Calculated properties

Within r2SCAN ΔSCF on r2SCAN+rVV10 geometries, a surface Hf atom (bonded to 4 O and 4 F; 2.4 Å below the adsorbate-free surface's top heavy atom; one of 3 alike) beside intact adsorbed SiMe3(NMe2) on fluorinated monoclinic HfO$_2$($\bar{1}$11) with a surface F density of 18.3 × 10¹⁴ cm⁻² (adsorbed at an areal density of 0.76/nm²) (remark: its lab check passed, but had no case like this; the surface is metastable, as it has a lower form; its calibration, in a metal, may not carry over; a bond of the surface opens; less sure for a transition metal in a compound) is found to have a binding energy E$_b$ of the hafnium 4f7/2 level with respect to the vacuum level of the surface without adsorbates (calibrated to one measured line) of 24.68 eV.